Computed values

- N2SnSr2 in Cmce: r2SCAN (remark: without LO-TO splitting) ω_max(Γ) 574 1/cm